Simulation summary

Task: estimate the r²SCAN result for LuNi4Si in Cmmm.
Answer: crystal density 9.36 g/cm^3, ΔE vs. competing phases -37 meV atom⁻¹, cohesive energy 5.20 eV atom⁻¹ and DOS(E_F) 0.57 per eV per atom

Q: What does r²SCAN give for Fe4Ni3Pt2 in I4/mmm (remark: the magnetic order is undecided)?
A: The maximum local magnetic moment is 3.14 μ_B, the magnetic polarization J is 1.54 T, the absolute value of the spin polarization at E_F is 57 % and the energy of the lowest non-ferromagnetic order relative to the ferromagnetic state is 2 meV per magnetic atom.